Relaxed structures from a DFT study of these cases:
- the reaction Ga* + Cl* + CH3SH(g) → Ga(SCH3)* + HCl(g) at a top Ga atom (originally bonded to 3 N and 2 Cl) on GaN(0001), with three Cl for every four top Ga atoms
- a top Ga atom (originally bonded to 3 N and 2 Cl) carrying 1 SCH3 (the surface has 1 Cl fewer) on GaN(0001), with three Cl for every four top Ga atoms

They can include metastable forms and reference structures, such as a clean host or a free molecule. Learned potentials proposed many of the starting structures, and made any amorphous part.

A slab (CCl8Ga48H12N48S), relaxed in r2SCAN+rVV10 with the first 57 atoms held:
118
Lattice="11.0056 0 0 -5.5028 9.5311 0 0 0 32.5" pbc="T T F"
H 1.829 0.009 6
H -0.906 1.589 6
H 1.829 3.167 6
H 7.332 3.187 6
H 4.597 4.766 6
H 7.332 6.345 6
H 1.829 6.364 6
H -0.906 7.943 6
H 1.829 9.522 6
N 7.339 0.003 7.02
N 4.586 1.589 6.954
N 10.085 1.589 7.02
N 1.836 3.18 7.02
N 7.339 3.174 7.02
N -0.917 4.766 6.954
N 4.582 4.766 7.02
N -3.667 6.357 7.02
N 1.836 6.351 7.02
N -0.921 7.943 7.02
N 4.586 7.943 6.954
N -3.667 9.528 7.02
Ga 3.708 0.068 7.603
Ga 0.917 1.589 7.639
Ga 6.341 1.589 7.603
Ga 3.708 3.109 7.603
Ga -1.795 3.245 7.603
Ga 0.838 4.766 7.603
Ga 6.42 4.766 7.639
Ga -1.795 6.286 7.603
Ga 3.708 6.422 7.603
Ga 0.917 7.943 7.639
Ga 6.341 7.943 7.603
Ga 3.708 9.463 7.603
N 3.668 0 9.56
N 9.171 0 9.56
N 0.917 1.589 9.56
N 6.42 1.589 9.56
N -1.834 3.177 9.56
N 3.668 3.177 9.56
N 0.917 4.766 9.56
N 6.42 4.766 9.56
N -1.834 6.354 9.56
N 3.668 6.354 9.56
N -4.586 7.943 9.56
N 0.917 7.943 9.56
Ga 1.834 0 10.198
Ga 7.337 0 10.198
Ga -0.917 1.589 10.198
Ga 4.586 1.589 10.198
Ga 1.834 3.177 10.198
Ga 7.337 3.177 10.198
Ga -0.917 4.766 10.198
Ga 4.586 4.766 10.198
Ga -3.669 6.354 10.198
Ga 1.834 6.354 10.198
Ga -0.917 7.943 10.198
Ga 4.586 7.943 10.198
N 1.849 0.031 12.134
N 7.331 0.003 12.138
N 4.592 1.587 12.14
N 10.074 1.559 12.146
N 1.823 3.181 12.145
N 7.352 3.208 12.134
N 4.57 4.737 12.146
N -0.911 4.759 12.144
N 1.85 6.384 12.134
N 7.328 6.354 12.141
N -0.93 7.917 12.144
N 4.596 7.937 12.147
Ga 0.897 1.598 12.794
Ga 6.436 1.617 12.758
Ga 3.65 3.145 12.817
Ga -1.816 3.163 12.787
Ga 0.931 4.799 12.762
Ga 6.398 4.774 12.793
Ga -1.851 6.324 12.809
Ga 3.686 6.342 12.789
Ga -4.563 7.971 12.762
Ga 0.902 7.956 12.79
Ga -1.815 9.526 12.783
Ga 3.65 9.499 12.817
N 0.867 1.608 14.739
N 6.47 1.675 14.667
N -1.787 3.135 14.733
N 6.361 4.787 14.737
N 0.952 4.854 14.687
N 3.71 6.321 14.736
N -4.524 8.016 14.687
N 0.874 7.97 14.728
N -1.79 9.507 14.723
N 3.612 3.093 14.792
N -1.88 6.275 14.778
N 3.624 9.44 14.792
Ga 7.267 0.018 15.434
Ga 1.883 0.072 15.357
Ga 4.636 1.536 15.432
Ga 10.054 1.518 15.426
Ga 1.751 3.206 15.394
Ga 7.38 3.25 15.351
Ga -0.875 4.709 15.411
Ga 4.542 4.7 15.425
Ga 1.872 6.431 15.358
Ga 7.269 6.361 15.416
Ga -0.948 7.89 15.386
Ga 4.654 7.885 15.389
S 6.115 1.055 17.23
Cl 0.464 3.86 17.284
Cl 7.978 4.29 17.293
Cl 5.856 7.101 17.284
Cl 2.319 0.813 17.403
Cl 2.288 7.165 17.408
Cl 9.768 1.035 17.542
Cl 4.271 4.209 17.541
Cl -1.222 7.431 17.507
C 5.756 0.421 18.883
H 4.678 0.354 19.001
H 0.702 8.968 18.983
H 6.189 1.128 19.588

A slab (CCl8Ga48H12N48S), relaxed in r2SCAN+rVV10 with the first 57 atoms held:
118
Lattice="11.0056 0 0 -5.5028 9.5311 0 0 0 32.5" pbc="T T F"
H 1.829 0.009 6
H -0.906 1.589 6
H 1.829 3.167 6
H 7.332 3.187 6
H 4.597 4.766 6
H 7.332 6.345 6
H 1.829 6.364 6
H -0.906 7.943 6
H 1.829 9.522 6
N 7.339 0.003 7.02
N 4.586 1.589 6.954
N 10.085 1.589 7.02
N 1.836 3.18 7.02
N 7.339 3.174 7.02
N -0.917 4.766 6.954
N 4.582 4.766 7.02
N -3.667 6.357 7.02
N 1.836 6.351 7.02
N -0.921 7.943 7.02
N 4.586 7.943 6.954
N -3.667 9.528 7.02
Ga 3.708 0.068 7.603
Ga 0.917 1.589 7.639
Ga 6.341 1.589 7.603
Ga 3.708 3.109 7.603
Ga -1.795 3.245 7.603
Ga 0.838 4.766 7.603
Ga 6.42 4.766 7.639
Ga -1.795 6.286 7.603
Ga 3.708 6.422 7.603
Ga 0.917 7.943 7.639
Ga 6.341 7.943 7.603
Ga 3.708 9.463 7.603
N 3.668 0 9.56
N 9.171 0 9.56
N 0.917 1.589 9.56
N 6.42 1.589 9.56
N -1.834 3.177 9.56
N 3.668 3.177 9.56
N 0.917 4.766 9.56
N 6.42 4.766 9.56
N -1.834 6.354 9.56
N 3.668 6.354 9.56
N -4.586 7.943 9.56
N 0.917 7.943 9.56
Ga 1.834 0 10.198
Ga 7.337 0 10.198
Ga -0.917 1.589 10.198
Ga 4.586 1.589 10.198
Ga 1.834 3.177 10.198
Ga 7.337 3.177 10.198
Ga -0.917 4.766 10.198
Ga 4.586 4.766 10.198
Ga -3.669 6.354 10.198
Ga 1.834 6.354 10.198
Ga -0.917 7.943 10.198
Ga 4.586 7.943 10.198
N -0.904 1.614 12.142
N 4.586 1.593 12.134
N 7.333 3.173 12.134
N -0.919 4.773 12.146
N 4.594 4.777 12.149
N 1.818 6.327 12.142
N -3.666 6.356 12.146
N -0.901 7.966 12.122
N -3.7 9.511 12.144
N 1.846 9.523 12.122
N 1.852 3.165 12.158
N 4.572 7.94 12.155
Ga 3.646 0.01 12.748
Ga 9.178 0.027 12.777
Ga 0.926 1.583 12.814
Ga 6.425 1.57 12.767
Ga 3.696 3.183 12.808
Ga 9.16 3.192 12.796
Ga 0.906 4.733 12.815
Ga 6.431 4.761 12.795
Ga -1.819 6.384 12.754
Ga 3.645 6.352 12.8
Ga 0.935 7.938 12.767
Ga 6.394 7.918 12.824
N 3.613 0.018 14.668
N 9.185 0.065 14.704
N 6.436 1.538 14.691
N 9.138 3.218 14.747
N 6.451 4.753 14.732
N -1.797 6.442 14.686
N 0.948 7.925 14.693
N 0.939 1.565 14.763
N 3.741 3.185 14.773
N 0.877 4.685 14.785
N 3.6 6.342 14.751
N 6.359 7.873 14.814
Ga -0.888 8.017 15.323
Ga 4.608 1.544 15.369
Ga -0.905 1.642 15.392
Ga 1.881 3.131 15.446
Ga 7.305 3.134 15.389
Ga -0.983 4.813 15.398
Ga 4.622 4.809 15.408
Ga -3.625 6.308 15.408
Ga 1.768 6.313 15.4
Ga 4.489 7.947 15.41
Ga -3.692 9.486 15.397
Ga 1.855 9.489 15.42
S -0.147 9.472 17.05
Cl -2.41 5.489 17.279
Cl 3.351 8.479 17.327
Cl 5.033 5.589 17.426
Cl -0.749 2.132 17.501
Cl 6.866 2.751 17.504
Cl 2.548 2.902 17.519
Cl 0.986 6.139 17.46
Cl -3.628 8.978 17.525
C -0.303 9.409 18.844
H -1.359 9.488 19.093
H 5.769 0.717 19.238
H 0.117 8.459 19.168

A slab (CCl8Ga48H12N48S), relaxed in r2SCAN+rVV10 with the first 57 atoms held:
118
Lattice="11.0056 0 0 -5.5028 9.5311 0 0 0 32.5" pbc="T T F"
H 1.829 0.009 6
H -0.906 1.589 6
H 1.829 3.167 6
H 7.332 3.187 6
H 4.597 4.766 6
H 7.332 6.345 6
H 1.829 6.364 6
H -0.906 7.943 6
H 1.829 9.522 6
N 7.339 0.003 7.02
N 4.586 1.589 6.954
N 10.085 1.589 7.02
N 1.836 3.18 7.02
N 7.339 3.174 7.02
N -0.917 4.766 6.954
N 4.582 4.766 7.02
N -3.667 6.357 7.02
N 1.836 6.351 7.02
N -0.921 7.943 7.02
N 4.586 7.943 6.954
N -3.667 9.528 7.02
Ga 3.708 0.068 7.603
Ga 0.917 1.589 7.639
Ga 6.341 1.589 7.603
Ga 3.708 3.109 7.603
Ga -1.795 3.245 7.603
Ga 0.838 4.766 7.603
Ga 6.42 4.766 7.639
Ga -1.795 6.286 7.603
Ga 3.708 6.422 7.603
Ga 0.917 7.943 7.639
Ga 6.341 7.943 7.603
Ga 3.708 9.463 7.603
N 3.668 0 9.56
N 9.171 0 9.56
N 0.917 1.589 9.56
N 6.42 1.589 9.56
N -1.834 3.177 9.56
N 3.668 3.177 9.56
N 0.917 4.766 9.56
N 6.42 4.766 9.56
N -1.834 6.354 9.56
N 3.668 6.354 9.56
N -4.586 7.943 9.56
N 0.917 7.943 9.56
Ga 1.834 0 10.198
Ga 7.337 0 10.198
Ga -0.917 1.589 10.198
Ga 4.586 1.589 10.198
Ga 1.834 3.177 10.198
Ga 7.337 3.177 10.198
Ga -0.917 4.766 10.198
Ga 4.586 4.766 10.198
Ga -3.669 6.354 10.198
Ga 1.834 6.354 10.198
Ga -0.917 7.943 10.198
Ga 4.586 7.943 10.198
N 7.34 0 12.132
N -0.908 1.599 12.15
N 4.574 1.597 12.123
N 7.333 3.174 12.134
N -0.915 4.77 12.149
N 4.605 4.788 12.143
N 1.83 6.317 12.144
N -3.663 6.353 12.145
N -0.901 7.965 12.121
N -3.687 9.505 12.142
N 1.838 3.162 12.154
N 4.567 7.954 12.161
Ga 3.657 0.013 12.76
Ga 9.162 0.026 12.809
Ga 0.927 1.566 12.806
Ga 6.401 1.585 12.766
Ga 3.688 3.197 12.776
Ga 9.162 3.184 12.791
Ga 0.908 4.732 12.825
Ga 6.439 4.763 12.804
Ga -1.816 6.382 12.754
Ga 3.659 6.359 12.809
Ga 0.938 7.927 12.751
Ga 6.397 7.917 12.815
N 3.639 0.017 14.688
N 6.369 1.579 14.688
N 3.717 3.223 14.704
N 9.145 3.196 14.731
N -1.779 6.431 14.686
N 0.961 7.902 14.666
N 9.14 0.067 14.774
N 0.942 1.522 14.756
N 0.888 4.678 14.817
N 6.474 4.758 14.754
N 3.638 6.361 14.761
N 6.371 7.868 14.784
Ga -0.866 8.005 15.32
Ga -0.899 1.64 15.411
Ga 4.539 1.588 15.411
Ga 1.887 3.095 15.412
Ga 7.317 3.127 15.395
Ga -0.98 4.781 15.403
Ga 4.625 4.804 15.393
Ga -3.594 6.323 15.401
Ga 1.808 6.313 15.4
Ga 4.523 7.96 15.444
Ga -3.667 9.452 15.401
Ga 1.781 9.529 15.368
S 0.028 9.372 17.045
Cl 2.918 2.366 17.325
Cl -2.282 5.41 17.279
Cl -0.428 2.371 17.432
Cl 7.2 2.545 17.508
Cl 4.966 5.174 17.504
Cl 1.337 6.137 17.529
Cl 4.012 8.421 17.522
Cl -3.406 8.671 17.455
C 0.088 9.195 18.843
H -0.412 8.265 19.1
H 1.135 9.169 19.134
H 5.08 0.523 19.272

A slab (CCl8Ga48H12N48S), relaxed in r2SCAN+rVV10 with the first 57 atoms held:
118
Lattice="11.0056 0 0 -5.5028 9.5311 0 0 0 32.5" pbc="T T F"
H 1.829 0.009 6
H -0.906 1.589 6
H 1.829 3.167 6
H 7.332 3.187 6
H 4.597 4.766 6
H 7.332 6.345 6
H 1.829 6.364 6
H -0.906 7.943 6
H 1.829 9.522 6
N 7.339 0.003 7.02
N 4.586 1.589 6.954
N 10.085 1.589 7.02
N 1.836 3.18 7.02
N 7.339 3.174 7.02
N -0.917 4.766 6.954
N 4.582 4.766 7.02
N -3.667 6.357 7.02
N 1.836 6.351 7.02
N -0.921 7.943 7.02
N 4.586 7.943 6.954
N -3.667 9.528 7.02
Ga 3.708 0.068 7.603
Ga 0.917 1.589 7.639
Ga 6.341 1.589 7.603
Ga 3.708 3.109 7.603
Ga -1.795 3.245 7.603
Ga 0.838 4.766 7.603
Ga 6.42 4.766 7.639
Ga -1.795 6.286 7.603
Ga 3.708 6.422 7.603
Ga 0.917 7.943 7.639
Ga 6.341 7.943 7.603
Ga 3.708 9.463 7.603
N 3.668 0 9.56
N 9.171 0 9.56
N 0.917 1.589 9.56
N 6.42 1.589 9.56
N -1.834 3.177 9.56
N 3.668 3.177 9.56
N 0.917 4.766 9.56
N 6.42 4.766 9.56
N -1.834 6.354 9.56
N 3.668 6.354 9.56
N -4.586 7.943 9.56
N 0.917 7.943 9.56
Ga 1.834 0 10.198
Ga 7.337 0 10.198
Ga -0.917 1.589 10.198
Ga 4.586 1.589 10.198
Ga 1.834 3.177 10.198
Ga 7.337 3.177 10.198
Ga -0.917 4.766 10.198
Ga 4.586 4.766 10.198
Ga -3.669 6.354 10.198
Ga 1.834 6.354 10.198
Ga -0.917 7.943 10.198
Ga 4.586 7.943 10.198
N 7.333 0.003 12.134
N 4.586 1.584 12.134
N 10.102 1.562 12.143
N 1.801 3.197 12.143
N 7.35 3.185 12.121
N 4.601 4.743 12.121
N 1.836 6.352 12.147
N 7.32 6.381 12.142
N -0.909 7.932 12.149
N 4.583 7.936 12.147
N 1.853 0.011 12.159
N -0.931 4.768 12.156
Ga 3.645 3.167 12.745
Ga 0.927 1.594 12.815
Ga 6.427 1.607 12.767
Ga 9.179 3.15 12.775
Ga 0.892 4.79 12.824
Ga 6.438 4.769 12.767
Ga 3.684 6.324 12.754
Ga -1.859 6.357 12.8
Ga 0.928 7.947 12.796
Ga -4.597 7.974 12.815
Ga -1.807 9.526 12.809
Ga 3.656 9.516 12.798
N 6.439 1.639 14.689
N 9.187 3.112 14.702
N 3.611 3.16 14.661
N 6.449 4.781 14.694
N 3.705 6.267 14.687
N 0.947 7.956 14.734
N 3.634 9.49 14.75
N 0.94 1.611 14.765
N 0.856 4.835 14.816
N -1.905 6.366 14.752
N -4.626 8.022 14.785
N -1.761 9.525 14.775
Ga 4.612 4.689 15.32
Ga 1.881 0.045 15.447
Ga 7.304 0.043 15.395
Ga 10.101 1.535 15.392
Ga 4.611 1.637 15.365
Ga 1.812 3.221 15.398
Ga 7.361 3.219 15.417
Ga -1.015 4.761 15.406
Ga 1.877 6.4 15.408
Ga 7.268 6.393 15.403
Ga -0.882 7.9 15.41
Ga 4.52 7.894 15.396
S 5.346 3.23 17.046
Cl -2.168 4.227 17.321
Cl 3.085 7.218 17.28
Cl -0.475 7.116 17.428
Cl 2.539 0.258 17.524
Cl 6.858 0.433 17.508
Cl 10.252 1.056 17.503
Cl 1.897 3.72 17.527
Cl 6.473 6.559 17.46
C 5.14 3.256 18.841
H 4.523 2.403 19.114
H 4.652 4.191 19.104
H 6.131 3.188 19.283
